Computed values

SrOs2Si2 (strontium osmium silicide) [I4/mmm] / PBE / ρ 9.48 g/cm^3 / decomposition energy ΔEd (compound minus competing phases) -117 meV atom⁻¹ / E_coh 5.96 eV/atom / DOS(EF) 0.50 per eV per atom